First-principles data

Task: estimate the LDA result for a 2D form of MgSn3O4 [Pmm2] (1 layer) (remark: doubtful).
Answer: electron affinity 2.72 eV